First-principles data

## nitrogen at the coherent Rh(111)//Ru(0001) interphase boundary, one solute atom per 0.75 nm², matched at 1:1 surface cells, rotated by 0°, Ru strained by -0.6% and -0.6%
RPBE results
remark: not checked against measurements; an idealized interface, with no sites tried inside the Ru
ΔE_seg for the lowest-energy segregation site, bulk Rh interstitial reference (negative = attractive): -0.13 eV